| Crystal | Space group | Functional | V/N [A^3/atom] |
|---|---|---|---|
| Zn7Ga3 | P-1 | DFT-r2SCAN | 15.6 |